Computed values

glassy La2O3, reaction La-O + HCl → La-Cl + H-O of one molecule with one La-O bond, for one 2.33 Å La–O bond chosen for its low-energy transition state, attacked La coordinated by 5 O, leaving O by 3 La, La–O–La angles 104° and 141° to that bond | r²SCAN+rVV10 (remark: a learned potential made the glass; other bonds change too; the molecule falls apart with no barrier; the attacked bond doesn't fully break) | zero-point energy correction to the reaction energy (relative to the free gas and the empty glass): 0.15 eV
glassy La2Si2O7, reaction Si-O + HBr → Si-Br + H-O of one molecule with one Si-O bond, local geometry of one site selected for a low transition state: Si–O 1.66 Å, Si–O–Si 123°, 4 O nearest neighbours at the attacked Si, 2 Si at the leaving O | r²SCAN+rVV10 (remark: a learned potential made the glass; other bonds change too) | zero-point energy correction to the reaction energy (relative to the free gas and the empty glass): 0.15 eV
Ru(10-10) whose terrace holds 1.1 F atoms per nm², etch step *RuO3 + *F → RuO3F(g) (the Ru is an adatom, and takes F from the terrace), 0.92 nm^2 surface supercell | r²SCAN+rVV10 (remark: its electronic state is in doubt; r2SCAN+rVV10's magnetism here may be an artefact; the initial surface has a lower form; the open-shell product is less sure) | ΔZPE of reaction with the products at infinite separation: 0.01 eV
Ta(110) whose terrace holds 0.8 F atoms per nm², etch step *TaF2 + *F → TaF3(g) (the Ta is an adatom, and takes F from the terrace), 1.23 nm^2 surface supercell | r²SCAN+rVV10 (remark: a structure isn't fully relaxed) | ΔZPE of reaction with the products at infinite separation: -0.04 eV
Si0.5Ge0.5(100)-2×1 with one Cl saturating the dangling bond of each dimer atom, etch step (*Ge)GeCl3 → *GeCl + GeCl2(g) (GeCl2 leaving; once the site has reacted with 2 HCl), the Ge atom with initial neighbours Cl 2.15 Å, Cl 2.15 Å, Cl 2.16 Å, Ge 2.49 Å, cleaving both its 2.15 Å and its 2.49 Å bond, 1.22 nm² slab cell | r²SCAN+rVV10 (remark: includes the strain of a crowded layer; may include the relief of strain in an etched pit; one random arrangement of the alloy) | ΔZPE of reaction to the separated products: -0.05 eV
amorphous SiBCN with 8% H (modelled as Si28B24N54C8H10), reaction Si-C + CH3OH → Si-OCH3 + H-C of one molecule with one Si-C bond, at one 1.81 Å bond picked as typical, with the attacked Si bonded to 2 N and 2 C, and the leaving C to 2 B and 2 Si at angles of 81°, 104° and 132° to the bond | r²SCAN+rVV10 (remark: the glass is a bond-switching model; other bonds change too; this glass's gap and easiest reactions may be those of defects; the attacked bond doesn't fully break) | zero-point energy correction to the reaction energy (relative to the free gas and the empty glass): 0.05 eV
glassy ZnSnO3, reaction Sn-O + HF → Sn-F + H-O of one molecule with one Sn-O bond, at a representative 1.96 Å Sn–O bond, with the attacked Sn coordinated by 5 O, and the leaving O by 1 Sn and 2 Zn at 110° and 112° to that bond | r²SCAN+rVV10 (remark: a learned potential made the glass; other bonds change too; the molecule falls apart with no barrier; the attacked bond doesn't fully break; includes a lasting rearrangement of the glass) | zero-point energy correction to the reaction energy (relative to the free gas and the empty glass): 0.12 eV
5-coordinate surface site on α-AlF3(01-12), ligand transfer F* + TiCl4 → Cl* + TiFCl3, which hands Cl to a top Al atom (originally bonded to 5 F; already with 1 Cl in place of as many F), 1.92 nm^2 surface supercell | r²SCAN+rVV10 (remark: other bonds change too; the ligand ends on another atom) | zero-point energy correction to the reaction energy, from separated reactants to separated products: -0.01 eV
amorphous InGaZnO4 with a surface OH density of 6.9 nm⁻², reaction OH* + HCOOH → O2CH* + H2O (surface group's replacement), slab area 1.16 nm² per cell | r²SCAN+rVV10 (remark: one patch of a glass that a learned potential made) | zero-point energy correction to the reaction energy (separated reactants to separated products): -0.08 eV
bixbyite-structure Y2O3(111) fluorinated to 3.1 F per nm², ligand transfer F* + HCl → Cl* + HF, which hands Cl to a top Y atom (originally bonded to 3 O and 3 F), 1.94 nm^2 surface supercell | r²SCAN+rVV10 (remark: the ligand ends on another atom) | zero-point energy correction to the reaction energy, from separated reactants to separated products: 0.06 eV
Ge(100)-(2×1), with one Cl on each dimer atom, etch step (*Ge)GeCl3 + HF(g) → *GeH + GeCl3F(g) (HF breaking the last Ge-Ge back bond; once the site has reacted with 2 Cl2), 1.28 nm² cell | r²SCAN+rVV10 (remark: includes the strain of a crowded layer; may include the relief of strain in an etched pit) | zero-point energy correction to the reaction energy from separated reactants to separated products: 0.00 eV
W(110) clean surface, reaction CoCp2 → Co(C5H5)* + C5H5* (dissociative adsorption), periodic surface cell, 1.13 nm² | r²SCAN+rVV10 | ΔZPE of reaction (separated reactants → product): -0.08 eV